First-principles data

At the r2SCAN meta-GGA level, Ru(0001)/TiN(111)(7 atomic planes, Ti-terminated, rock salt)/Ru(0001), with hcp Ru on both sides (listed from the bottom up, matched at 9:7:9 surface cells, strained by up to 1.6%, each crystal's close-packed rows turned from the last one's by 19° then 19°) (remark: an idealized interface) shows a Q_Bader/A of the lower Ru of -7.1 e/nm², a net Bader charge per unit area of the TiN of 14.3 e/nm² and a net Bader charge per unit area of the upper Ru of -7.1 e/nm².